Computed values

the product complex of the gas-phase ligand exchange NiCl2 + Al(N(CH3)2)3 → Ni(N(CH3)2)Cl + Al(N(CH3)2)2Cl (triplet) was studied in ωB97X-V, where its Ni–Cl distance (bond broken in the reaction) equals 3.63 Å, its Mayer bond index of the Ni-Cl bond that the reaction cleaves equals 0.00, its Al–N distance (bond broken in the reaction) equals 1.93 Å, its Mayer bond index of the Al-N bond that the reaction cleaves equals 0.66, its distance between the Ni and N atoms that become bonded in the reaction equals 2.00 Å and its bond order (Mayer) of the Ni–N bond formed on going from reactants to products equals 0.59.
the transition state of the gas-phase protolysis NiCl2 + CH3C(O)OH → Ni(CH3C(O)O)Cl + HCl (on the triplet surface) was studied in ωB97X-D3(BJ), where its length of the Ni-Cl bond being cleaved equals 2.36 Å, its Mayer bond index of the breaking Ni···Cl bond equals 0.50, its length of the H-O bond being cleaved equals 1.35 Å, its Mayer bond index of the breaking H···O bond equals 0.27, its Ni···O separation in the nascent bond equals 2.01 Å and its Mayer's bond order for the nascent nickel-oxygen bond equals 0.76.